First-principles data

Ti6AlSi (space group P-6m2) / PBEsol / atomic volume 15.6 Å³/atom